Simulation summary

r2SCAN+rVV10 predicts that CO on β-Si3N4(0001) terminated by 6.0 Si-H plus 6.0 NH per nm² (coverage 0.67 × 10¹⁴ cm⁻², molecular state) has a smallest interatomic distance between non-bonded adsorbate C and surface H atoms of 2.74 Å and a maximum change in C–O bond length upon adsorption of 0.001 Å.